Calculated properties

Al4Te2SeS, sheet / PBEsol (remark: doubtful: the cell and its end members may not have kept one structure) / enthalpy of mixing from the two-dimensional end members Al2TeSe and Al2TeS of the same structure type: -0.815 meV/atom
ordered AlTe0.5Se0.125S0.375, sheet / PBEsol (remark: doubtful: the cell and its end members may not have kept one structure) / enthalpy of mixing from the two-dimensional end members Al2TeSe and Al2TeS of the same structure type: -0.609 meV/atom